Computed values

crystal & system & functional & remark & segregation energy from a substitutional site in bulk Mo (negative if bound) (most stable site) [eV] \\
\hline
copper solute at the Σ5 (210)[001] coincidence-site-lattice symmetric tilt boundary in bcc molybdenum & 1 solute atom per 0.89 nm² & GGA-PBEsol & the same calculation in r2SCAN missed its lab check & -0.99 \\